Simulation summary

At the PBE level, zinc-blende BeS (space group F4̄3m) shows a maximum phonon frequency at Γ (simulation cell) of 650.7 1/cm.
At the PBEsol level, Ni substituting for Ru in B2 RuAl (space group Pm-3m) (1 in 16) shows an a-axis lattice constant of 2.969 Å, an average bond length at the dopant site (8 nearest neighbors) of 2.573 Å and a relative variation of the volume per atom of -0.602 %.
According to PBE, a sheet of Ge4I5Br3 (remark: doubtful) has an ionization potential (IP) of 5.8 eV.
At the PBE level, CoNiSi₂ (space group Pmn2₁) shows a volume of 12 A^3/atom.
According to r2SCAN, AlBNP (space group P3m1) has a volume of 11 A^3/atom.
According to PBEsol, a (111) film of LaIn3 (about 8 Å thick, with Cd for the outermost In) has a mean nearest-neighbour distance of 3.147 Å, a thickness t measured between outermost atomic centres of 5.473 Å and a separation between a replacement atom and the closest atom in the rest of the thin film of 3.145 Å.
At the PBEsol level, a neutral H-site vacancy in delta-AlHO₂ (space group Pmn2₁) (32-atom host supercell) shows a total magnetization of the cell of 1 μB and a max. atomic spin moment ms of 0.395 μB.
At the PBEsol level, Co₃IrRu (space group I4mm) shows a density of electronic states g(E) within roughly 0.2 eV on either side of the Fermi level of 1.264 states/eV per atom, a spin polarisation near the Fermi level of -23.52 % and a max. atomic spin moment ms of 1.672 μB.